First-principles data

Formula  Case  Functional  Spin population summed over all C atoms [electrons]  Spin population summed over all H atoms [electrons]  Spin population summed over all Si atoms [electrons]
zinc-blende SiC  (H$_\text{i}$ + v$_\text{C}$) complex, 3C polytype, charge 0, spin 1/2, about C2v symmetry  r2SCAN on HSE06 geometries  0.27  0.15  0.58